[DFT (r2SCAN)] Ba2ZnAl (Imm2), under biaxial strain of -2.25% in the (100) plane (remark: doubtful: the k-mesh, or the interpolation on it, may be too coarse): shortest distance from Zn to its first shell of neighbours = 2.555 Å, longest distance from Zn to its first shell of neighbours = 2.555 Å, strain normal to the (100) plane = 1.518 %